| Crystal | Symmetry | System | Theory | Remark | Result |
|---|---|---|---|---|---|
| dicopper sulfate | #70 | two-dimensional structure, 1 layer | vdW-DF2 | - | calculated VBM–CBM gap 2.05 eV |
| Ge3BrI5 | P3m1 | neutral I vacancy (site 2 of 5), 36-atom cell | LDA | - | total magnetic moment per cell 1.002 μ_B; largest on-site spin moment 0.160 μ_B |
| NbVW2 | #10 | Re(W) center (next to 4 V and 4 W), 6.25% Re | PBE | - | mean density of states in a window of roughly ±0.4 eV centred on EF 0.736 states/eV per atom |
| As3BGa2 (11-20) surface | #156 | 7.7 Å film | r²SCAN | - | calculated minimum direct energy gap 1.300 eV |
| CuAu-type copper indium selenide | - | Zn(In) center, 1 in 8 | r2SCAN+rVV10 | doubtful: it includes the strain energy of another functional's geometry | substitution energy 0.03 eV |
| MgHg4Te5 | I-4m2 | - | PBEsol | - | mean atomic volume 34.4 Å^3/atom |
| orthorhombic germanium(II) selenide | - | two-dimensional structure, 1 layer | rVV10 | - | harmonic average of the effective mass of holes over crystal directions 0.267 m₀ |
| As2Ga3Sb | #44 | - | HSE06@PBE | - | calculated VBM–CBM gap 0.80 eV |
| titanium(III) phosphide (11-20) surface | #194 | 5.2 Å film | PBEsol | - | mean nearest-neighbour distance 2.349 Å; film thickness t from the outermost nuclear positions 3.858 Å; minimum interatomic distance 2.301 Å |
| manganese disulphide | #2 | two-dimensional structure, 2 layers | PBE+D3(BJ) | doubtful | E_vac − E_VBM 5.59 eV |
| C5GeSi6 | #146 | neutral V(Si) center (site 1 of 4), 24-atom cell, from the pure elements | PBE+D3 | doubtful: it includes the strain energy of another functional's geometry | formation energy 5.32 eV |
| Al5As6Ga2P | #8 | - | PBE | - | harmonic average of the effective mass of holes over crystal directions 0.204 m₀ |